{"compound": "Eu2SiN2O2", "space_group": "P-3m1, #164", "system": "under 2 GPa", "method": "TM", "near-Fermi-level density of states (DOS, window half-width ≈ 0.2 eV) [states/eV per atom]": 1.040, "spin polarisation of the electronic states near the Fermi level [%]": 99.88, "largest local magnetic moment (spin contribution) [μ_B]": 5.911}